We ran DFT (LDA) on Al2CoCu (110) in P4/mmm, no. 123 (8.0 Å slab) (remark: doubtful: it includes the strain energy of another functional's geometry) and found that its surface energy is 1.91 J/m².
We ran DFT (PBEsol) on a two-dimensional crystal of TiAsCl in P3m1, no. 156 (number of layers: 1) (remark: doubtful: it includes the strain energy of another functional's geometry) and found that its formation energy is -0.92 eV per atom.
We ran DFT (r2SCAN) on Na2CoRuO4 in C2/m, no. 12 (remark: doubtful: it includes the strain energy of another functional's geometry) and found that its formation energy is -1.43 eV per atom.
When Ag substituting for Cd in CdZnSSe in Pmm2 (1 in 8) is calculated with DFT (PBE), the lattice constant a is 4.015 Å, the lattice constant b is 4.107 Å, the lattice constant c is 5.924 Å, the mean distance from the doped site to its 4 nearest neighbours is 2.576 Å and the change in volume per atom is -0.675 %.
When β-NaFeO2-type MgSiN2 (100) (13.3 Å slab) is calculated with PBE0@PBE, the ionization energy is 6.11 eV.
When a two-dimensional crystal of BiSbTe3 in R3m, no. 160 (number of layers: 1) is calculated with HSE06@PBE, the theoretical smallest direct gap is 1.421 eV.
We ran DFT (PBEsol) on a Sb-for-S substitution (site 1 of 2) in Mg6S2Se3Te in P3m1, no. 156 (1 in every 6 substituted) (remark: doubtful: the moment doesn't fit the electron count, so bands are partly filled on this k-mesh) and found that its net spin moment of the cell is 0.808 μB and its largest spin moment on one atom is 0.181 μB.
We ran DFT (PBE) on the (001) surface of rock-salt TaC in Fm-3m (13.4 Å film) and found that its surface energy is 1.51 J/m². In experiments on TaC (phase not stated), the mean surface energy is 1.29 J/m² (1373 K).
We ran PBE+D3(BJ) on KAlTe2 in I4/mcm, no. 140 and found that its volume is 31.1 Å³ per atom.
When Sb substituting for Mg in MgZn2Te3 in P3m1 (1 in 4) is calculated with DFT (r2SCAN), the lattice constant a is 4.404 Å, the lattice constant c is 11.09 Å, the mean distance from the doped site to its 4 nearest neighbours is 3.065 Å and the change in volume per atom is 2.744 %.
We ran PBE+D3(BJ) on a sheet of As2Te3 in C2/m (2 layers) and found that its electron affinity is 4.15 eV.
When RhCo4Ni2 (11-20) in R3m, no. 160 (3.8 Å slab) is calculated with DFT (PBE), the work function is 4.42 eV.
When a Fe-for-Mn substitution in CaMnSi in P4/nmm, no. 129 (Fe doping level: 25%) is calculated with DFT (PBE), the density of states within about 0.4 eV of the Fermi level is 0.672 states/eV per atom, the spin polarisation near the Fermi level is -19.72 %, the net spin moment of the cell is 7.51 μB and the largest spin moment on one atom is 2.244 μB.
When AlIn3N4 in P-43m is calculated with DFT (PBEsol), the bulk modulus is 151 GPa.
When a sheet of YBr in P-3m1 (3 layers) is calculated with DFT (LDA), the density of states within about 0.2 eV of the Fermi level is 1.376 states/eV per atom.
When a two-dimensional crystal of CdHgPCl in R3m, no. 160 (2-layer-thick film) is calculated with PBE+D3(BJ), the mean distance to the nearest neighbour is 2.549 Å, the height between the outermost atoms is 10.82 Å and the mean spacing of the layers is 7.053 Å.
We ran PBE+D4 on a (100) slab of KAlF4 (thickness ≈ 7 Å, indices referred to the ordered cell, Cl substituted for the outermost F) and found that its ionization energy is 7.79 eV.
When ordered InTe0.5Se0.5 in P63mc, no. 186 is calculated with SevenNet-l3i5+D3(BJ) (machine-learned potential), the bulk modulus is 28 GPa.
When a neutral O vacancy defect (site 6 of 8) in ordered Hf0.25Ti0.75O2 in Pm, no. 6 (supercell size: 24 atoms, reference: pure elements) is calculated with DFT (PBEsol) (remark: doubtful), the formation energy is 6.33 eV.
We ran PET-OMat-S (machine-learned potential) on a Zn-for-Mn substitution in RbMnSb in P4/nmm, no. 129 (ε_biaxial = -1.5%, strain plane (001) in the ordered-cell basis, doping level 1/8) and found that its substitution energy is -0.80 eV.
When ordered Mg0.5Zn0.5S0.5Se0.5 (11-20) in P3m1, no. 156 (8.1 Å slab) is calculated with DFT (PBE), the theoretical band gap is 2.59 eV.
We ran PET-OMat-S (machine-learned potential) on ordered Hf0.5Ti0.5C in R-3m, no. 166 and found that its volume is 11.4 Å³ per atom.
When Br substituting for Te in Zn2STe in R3m (1 in 7) is calculated with DFT (PBEsol), the theoretical widest gap near the Fermi level is 0.616 eV and the theoretical gap between filled and empty levels is 0.000 eV. Measurements on undoped ZnS0.5Te0.5 (alloy) find a band gap of 2.36 eV.
We ran DFT (LDA) on a two-dimensional crystal of ordered W0.5Mo0.5SSe in Pm, no. 6 (2-layer-thick film) and found that its ionization energy is 5.43 eV.